crystal, symmetry, case, method, remark, result
a-InGaZnO4 at a low density of 4.75 g/cm³, -, metal with a share of the trapped electrons at interstitial H (charge -1; with two electrons trapped on metals), HSE06 on r2SCAN geometries, such values missed their lab check; a learned potential made the glass; most sites may ionize in a larger cell; some sites include a lasting rearrangement of the glass; most sites are probably less stable than at charge +1, "zinc-67 quadrupolar coupling magnitude C_Q averaged across 7 sites where the atom is zinc 29.2 MHz; unsigned ⁶⁷Zn QCC (C_Q), min. over 7 Zn sites 17.4 MHz; maximum magnitude of the ⁶⁷Zn quadrupolar coupling constant C_Q over 7 sites where that atom is Zn 43.1 MHz; 1σ scatter of absolute ⁶⁷Zn C_Q values over 7 sites occupied by Zn 9.9 MHz"
clean Ru(0001), -, "Si atom (bonded to 2 N and 2 C) of intact adsorbed SiMe2(NMe2)2, surface coverage 0.99 nm⁻²", r2SCAN ΔSCF on r2SCAN+rVV10 geometries, not checked against measurements, "initial-state part of the Si 2p3/2 shift (relative to Si bonded to 2 N and 2 C in gaseous SiMe2(NMe2)2, after adding the adsorbate-free surface's work function) 2.99 eV"
AlEt3 adsorbed on amorphous SiO2 with 4.1 OH per nm², -, associative (non-dissociative) adsorption at 0.69 nm⁻², r2SCAN+rVV10, "this method missed its lab check; one small patch, and a learned potential made the glass; counts from the monomer, though the vapour can be largely dimers; the surface is metastable, as it has a lower form; at best metastable, as a reacted form is lower in r2SCAN+rVV10", "adsorption energy, negative when adsorption is favourable -1.24 eV"
monoclinic HfO2, P21/c, interstitial N, DD-RSH-CAM, the guest may have taken a host atom's site, distance between N and its nearest neighbor Hf in the -3 charge state 2.08 angstrom
cubic diamond (C), -, "substitutional S (SC), charge state +2, free-carrier scattering neglected, defect concentration 1 × 10²⁰ cm⁻³", PBEsol (partly with r2SCAN force constants) + T-matrix and Boltzmann transport, "the same calculation in r2SCAN missed its lab check on dopants that give free carriers; from a small supercell, whose images affect the defect strongly", reduction in lattice thermal conductivity at 300 K 58 %; thermal resistivity increment ΔW (300 K) 0.60 m K/kW
"a rearranged form of amorphous Al2O3 with F, after replacing 0.9 O per nm² by 2 F each", -, 1.11 nm² cell, r2SCAN+rVV10, from a provisional projection; one patch of a glass that a learned potential made, "initial average ICOHP of the back bonds to fluorine and oxygen left intact by the modification, for surface aluminum that binds 1 of the introduced fluorine atoms -5.48 eV; mean back-bond ICOHP after the modification step for surface aluminum bearing 1 added F (intact bonds to fluorine and oxygen only) -5.66 eV"
gaseous CH3C(CH3)2CH3, -, "N2 bath gas at 100 Pa, reactant at 10 Pa", unimolecular rate theory on ωB97M(2)//PBE0-D3(BJ), the same calculation in ωB97M-V missed its lab check on main-group rates, log10 of an upper bound on the summed rates of all one-step unimolecular decomposition channels in s⁻¹ at 100 °C -31.5; log10 of an upper bound on the summed rates of all one-step unimolecular decomposition channels in s⁻¹ at 200 °C -20.5; log10 of an upper bound on the summed rates of all one-step unimolecular decomposition channels in s⁻¹ at 300 °C -13.3; log10 of an upper bound on the summed rates of all one-step unimolecular decomposition channels in s⁻¹ at 400 °C -8.3; minimum possible temperature for the overall single-step unimolecular decomposition rate to reach 0.01 s⁻¹ 590 °C
(111)-oriented silicon in which every top surface atom carries one H atom, -, "etch step (*Si)GeH(OH)2 + HCl(g) → *SiH + GeHCl(OH)2(g) (HCl breaking the last Ge-Si back bond), simulation cell of 1.15 nm²", transition-state theory on HSE06-D3(BJ)//r2SCAN+rVV10, r2SCAN+rVV10 missed its lab check on barriers, log base 10 of the number of barrier crossings per second per open site from the gas at 25 °C and 1 Torr -19.0; log base 10 of the number of barrier crossings per second per open site from the gas at 250 °C and 1 Torr -9.9; log base 10 of the number of barrier crossings per second per open site from the gas at 600 °C and 1 Torr -5.0; log10 of the rate constant in s⁻¹ for reaction from the adsorbed state at 25 °C -15.0; log10 of the rate constant in s⁻¹ for reaction from the adsorbed state at 250 °C -3.4; log10 of the rate constant in s⁻¹ for reaction from the adsorbed state at 600 °C 2.9